Computed values

PBEsol on rescaled r2SCAN geometries run on tetragonal MoSi₂ (moly disilicide) [I4/mmm], free-standing 0.78 nm thick (001) film, 6-atomic-layer slab, both surfaces Si-terminated, unrelaxed spacing of 1.29 Å to the subsurface Mo layer, ordered O adlayer (9.7 atoms/nm²) on the top surface, T = 300 K, transport along [010] (remark: not checked against measurements; partly reconstructed from the ideal cut) finished: G_ball/W (ΔE_F = -0.2 eV) = 4.11 G₀/nm, G_ball/W (ΔE_F = -0.1 eV) = 3.82 G₀/nm, G_ball/W (ΔE_F = +0.1 eV) = 3.59 G₀/nm, G_ball/W (ΔE_F = +0.2 eV) = 5.04 G₀/nm